DFT results

VSSe in P3m1 by PBE+D3(BJ) → crystal density 5.157 g/cm3, ⟨d_NN⟩ 2.378 Å, unit-cell edge length a 3.225 Å, length of lattice vector c 5.792 Å, ⟨d_NN⟩ (V site, 6-fold coordination) 2.403 Å
HgMnSSe in R3m by r2SCAN → DOS near E_F (about ±0.2 eV) 0.227 states/eV per atom, ⟨v_F⟩ 3.350 10⁵ m/s, spin polarisation near the Fermi level 6.53 %, maximum site-projected spin moment 3.038 μ_B
HfNBr, sheet by revTPSS → ionisation energy 6.1 eV
Li2Ti2VO7 in P2_1/m by PBE+U → atomic volume 11 Å3/atom
SnSiO4 in P2, -1% uniaxial strain along [010] by PET-OMat-S (machine-learned potential) → strain energy 0.187 meV/atom, uniaxial stress (+ tensile, − compressive) -0.455 GPa
BaSrF4 in Imma by SevenNet-0+D3(BJ) (machine-learned potential) → atomic volume 18 Å3/atom
PdNiAg2 in Pmmm, without spin polarization by PBE (remark: doubtful) → DOS near E_F (about ±0.4 eV) 1.006 states/eV per atom
K2PdC2 in P-3m1 by WC → electron effective mass 0.37 m_e
Sc4InN5 in Immm, +1.6% (010) biaxial strain, out-of-plane dimension fixed by PBE → electron effective mass 0.33 m_e
CuCrO2 in C2/m, +0.5% (001) biaxial strain by PBEsol (remark: doubtful) → hole conductivity effective mass (directional harmonic mean) 2.655 m_e
Ge2BiSb3Te8 in Pm, sheared by +6.75% between the [100] and [010] axes by r2SCAN → strain energy 6.664 meV/atom, τ 0.841 GPa
In3Al2NSb4 in R3m, at the lattice parameters of In3Al2NAs4 by PBE (remark: doubtful) → DOS near E_F (about ±0.2 eV) 0.120 states/eV per atom